Task: estimate the r²SCAN+D3(BJ)-ATM result for the (010) surface of Ba2RuO2Se2 (C2/m) (8.0 Å film).
Answer: net magnetization 0.29 μB/atom